{"formula": "NiCuSn", "sg": "I4mm", "xc": "MACE-MPA-0 (machine-learned potential)", "elastic modulus C44 [GPa]": 47.90, "isotropic Poisson ratio (VRH)": 0.364}